DFT results

We ran r2SCAN on Ti in an interstitial position (Tiᵢ) in W₂N (space group I4₁/amd) (remark: not checked against measurements; the host's order may not be its lowest; the ideal crystal is unstable in this method; a lower, disordered structure isn't counted; it pushes an atom of W off its site) and found that its heat of solution of Ti from bulk titanium is 5.25 eV.
When one Cl2 molecule in hydrogenated amorphous silicon carbide (SiC:H) with 42% H (modelled as Si40C44H60) (at one cell's lowest site, centred 2.67 Å from the nearest atom of the undisturbed glass, closest contact Cl to H 2.07 Å) is calculated with r2SCAN+rVV10 (remark: not checked against measurements; the glass is a bond-switching model; for the intact gas, which may also react with the glass), the dissolution energy (referenced to the free gas, negative if favorable) is -0.50 eV and the zero-point energy correction to the solution energy is 0.02 eV.